orthorhombic MnFeGe(100) in Pnma, 12.8 Å thick layer by vdW-DF-cx => work function 3.5 eV
HfZrTa₂Se₈, freestanding sheet by DFT-r2SCAN => work function 5.0 eV
Mg3PdIn in C2/m, (001) surface, 8.7 Å film by DFT (LDA) => work function 3.8 eV
Al5Se8, (001) film, about 10 Å thick by DFT-PBEsol => work function 5.7 eV
trigonal CeAl₂Ge₂(112̄0) in P3̄m1, 6.4 Å thick layer by DFT-PBEsol => work function 3.7 eV
Ti2PtSi2 in P4/mbm, (100) surface, 9.3 Å film by MGGAC => work function 4.0 eV
cubic MnNiSn(110) in F4̄3m, 4.1 Å thick layer by DFT-HSE06 => work function 4.2 eV
tetragonal ZrFeNiSi₂(100) in I4̄m2, 7.4 Å thick layer by DFT (LDA) => work function 4.7 eV
L12 AgCu3 in Pm-3m, (111) surface, 4.3 Å film by DFT-PBEsol (remark: doubtful) => work function 4.8 eV
Bi₂Sb₂S₃Te₃, lead dopant on a bismuth site in a sheet, 1/4 substitution by r2SCAN+rVV10 (remark: doubtful) => work function 5.4 eV
tetragonal Ta₂RuPt(100) in I4/mmm, 8.1 Å thick layer by DFT-PBEsol => work function 4.7 eV
Ti3TaNb2Ru6 in P-3m1, (10-10) surface, 3.8 Å film by DFT-r2SCAN => work function 4.0 eV
orthorhombic Hf₆MnZn₅(001) in Immm, 20.5 Å thick layer by HISS => work function 4.5 eV
Cu3Al4 in R-3m, (11-20) surface, 7.0 Å film by DFT (LDA) => work function 4.5 eV
tetragonal CaRhGeSi₂(100) in I4mm, 4.2 Å thick layer by DFT-PBEsol => work function 4.3 eV
orthorhombic Pt₅Cu₂Ga(100) in Pbam, 10.7 Å thick layer by BEEF-vdW => work function 5.1 eV